Compound, Functional, Remark, Dissociation enthalpy at 298 K [kJ/mol], Entropy of reaction at 298 K and 1 bar [J/(mol K)]
the gas-phase reaction [La(NHMe)3]2 → 2 La(NHMe)3, PBE0-D3(BJ), not checked against measurements, 194.4, 154